DFT results

We ran GGA-PBE on Al2GaInO6 [R3, #146] (+2% biaxial strain in (0001), no Poisson relaxation) and found that its effective mass of electrons is 0.26 m_0.
When AlBN2 [P3m1, #156] (uniaxially strained by -2% along [11-20]) is calculated with GGA-PBEsol, the effective mass of electrons is 0.49 m_0.
We ran r²SCAN on Al2GaInN4 [P-6m2, #187] and found that its effective mass of electrons is 0.19 m_0.
When Zn3S2Se [P3m1, #156] ((11-20) plane strained biaxially by -1.2%) is calculated with GLLB-SC, the effective mass of electrons is 0.17 m_0.
When YAlGa6N8 [C2/m] is calculated with r²SCAN, the effective mass of electrons is 0.22 m_0.
We ran GGA-PBEsol on ordered Ge0.3125Si0.6875 [Pm, #6] and found that its effective mass of electrons is 0.27 m_0.
We ran GGA-PBE on Ga2CS [R3m, #160] (uniaxially strained by -2% along [0001]) and found that its effective mass of electrons is 0.32 m_0.
We ran GGA-PBE on ZrTi2GeO8 [P2] (-1.5% uniaxial strain along [010]) and found that its effective mass of electrons is 1.11 m_0.
When beta-germanium nitride [P6_3/m, #176] (uniaxially strained by +2.25% along [1-100], zero transverse strain) is calculated with GGA-PBEsol, the effective mass of electrons is 0.23 m_0.
When ordered Ge0.5Sn2.5N4 [I-4, #82] is calculated with GGA-PBEsol (remark: doubtful: the gap is so narrow that the bands may be inverted), the effective mass of electrons is 0.14 m_0.
When ordered In0.2Al0.8N [R-3m, #166] ((0001) plane strained biaxially by -0.75%) is calculated with GGA-PBEsol, the effective mass of electrons is 0.50 m_0.
When Al2YLaO6 [P4/mmm, #123] is calculated with GGA-PBEsol, the effective mass of electrons is 0.49 m_0.
When GeSi2O6 [C2] (-0.8% uniaxial strain along [001]) is calculated with PW91, the effective mass of electrons is 0.57 m_0.
When ordered AlAs0.75Sb0.25 [Cm, #8] ((010) plane strained biaxially by +0.5%) is calculated with GGA-PBE, the effective mass of electrons is 0.10 m_0.
We ran r2SCAN+D3(BJ) on LiSbSe2 [R-3m, #166] and found that its effective mass of electrons is 0.20 m_0.
We ran GGA-PBE on InAlO3 [R3m] and found that its effective mass of electrons is 0.26 m_0.